First-principles data

Task: estimate the r2SCAN result for AlIn3La3 in C2/m, no. 12.
Answer: field gradient Vzz (Al) 0.82 ×10²¹ V/m², field gradient's asymmetry (Al) 0.56, quadrupole coupling size (Al) 2.90 MHz and highest NQR line (Al) 0.826 MHz

Task: estimate the r2SCAN result for Ge2In3La2 in C2/m, no. 12.
Answer: resistivity times mean free path along worst axis 25.3 ×10⁻¹⁶ Ω m²

Q: What does r2SCAN give for La21Fe8Sn7C12 in Fm-3m?
A: The states at the Fermi level is 0.36 per eV per atom.

Q: What does r²SCAN+U give for LiMn2GeO6 in P1?
A: The energy above hull is 43 meV/atom and the density is 4.98 g/cm³.

Task: estimate the r²SCAN shifted to the HSE06 gap result for CuLa4O7 in C2/m, no. 12.
Answer: refractive index at 589 nm (at 61° from c) 2.00, refractive index at 589 nm (at 18° from a) 2.08 and refractive index at 589 nm (along b) 2.56

Q: What does r2SCAN give for BiCd2FeO6 in P21/c, no. 14?
A: The mean spins with what they induce (Fe) is 4.87 μB.

Q: What does r2SCAN give for CuPd3Zr2 in P4mm, no. 99?
A: The field gradient Vzz (Cu) is -1.82 ×10²¹ V/m², the field gradient's asymmetry (Cu) is 0.00, the quadrupole coupling size (Cu) is 9.68 MHz and the highest NQR line (Cu) is 4.84 MHz.

Q: What does r²SCAN+rVV10 give for C28H20Cl6FeN4 in P-1, no. 2?
A: The electron mass (at 5° from [011]) is 1.2 m_e, the electron mass (at 28° from [11−1]) is 20 m_e and the electron mass (at 24° from a) is 40 m_e.

Task: estimate the r2SCAN result for Pt8VW2 in C2/m, no. 12.
Answer: theoretical band gap with spin-orbit coupling 0.00 eV

Q: What does r2SCAN give for Ti5CrCo6 in Cmmm?
A: The states at the Fermi level is 0.41 per eV per atom.

Task: estimate the r2SCAN result for PaRu3 in Pm-3m, no. 221.
Answer: volume 16 Å³ per atom

Q: What does r²SCAN+rVV10 give for La(H2PO2)3·H2O in P-1, no. 2?
A: The elastic constant (C11) is 69.7 GPa, the elastic constant (C12) is 15.0 GPa, the elastic constant (C13) is 10.5 GPa, the elastic constant (C22) is 42.9 GPa, the elastic constant (C23) is 14.6 GPa and the elastic constant (C33) is 46.9 GPa.

Q: What does r²SCAN shifted to the HSE06 gap give for N2OSr3Zn in P4/mmm, no. 123?
A: The refractive index at 589 nm (across c) is 2.22 and the refractive index at 589 nm (along c) is 2.95.

Q: What does r2SCAN give for C3Nb2Zr in Immm, no. 71?
A: The states at the Fermi level per eV per atom of its element (Zr 4d) is 0.28, the states at the Fermi level per eV per atom of its element (Nb 4d) is 0.49 and the states at the Fermi level per eV per atom of its element (C 2p) is 0.17.

Task: estimate the r2SCAN result for PdS4Ti2 in C2/m, no. 12.
Answer: bulk modulus 87 GPa

Task: estimate the r2SCAN result for Au3NpPd2 in Imm2, no. 44.
Answer: states at Fermi level with spin-orbit coupling 0.24 per eV per atom

Q: What does r2SCAN give for AuGdSn in P63mc, no. 186?
A: The log moment slope with log volume is -0.01 and the hydrostatic bulk modulus is 81.7 GPa.

Task: estimate the r2SCAN result for Co5TiY4 in P4/mmm, no. 123.
Answer: magnetisation 0.16 T and spin polarisation at Fermi level 23 %

Task: estimate the r2SCAN result for TiW in P21/m, no. 11.
Answer: volume 16 Å³ per atom

Task: estimate the r²SCAN+rVV10 shifted to the HSE06 gap result for AsAuBa2 in Fm-3m, no. 225.
Answer: refractive index at long wavelengths 3.93, electronic permittivity 15.4, refractive index at 589 nm 3.14, onset of direct absorption at 1 per μm 1.23 eV, theoretical onset above band gap 0.31 eV and onset of direct absorption at 10 per μm 1.29 eV

Task: estimate the r2SCAN result for La4SbSi2 in I-42d, no. 122.
Answer: formation energy -1.0 eV per atom

Task: estimate the r²SCAN+rVV10 result for I6KLuRb2 in Fm-3m, no. 225.
Answer: distance to the next valence band 0.00 eV

Task: estimate the r²SCAN+rVV10 result for BiCa2CdSb in Cmc21, no. 36.
Answer: electron mass (along a) 0.13 m_e, electron mass (along c) 0.88 m_e and electron mass (along b) 1.2 m_e

Task: estimate the r²SCAN+rVV10 result for BeTe2Zn in Cm, no. 8.
Answer: volume 25 Å³ per atom